Computed values

## alpha-NaFeO2 [R-3m], (11-20) surface, 9.2 Å film
DFT (PBE) results
remark: not the ground state
net magnetization: 1.08 μB per atom